Simulation summary

Crystal & Symmetry & Functional & Remark & Directionally averaged hole effective mass (harmonic mean) [m_0] \\
\hline
tetragonal AgBa$_{2}$O$_{6}$Sb & #87 & r²SCAN & doubtful & 1.992 \\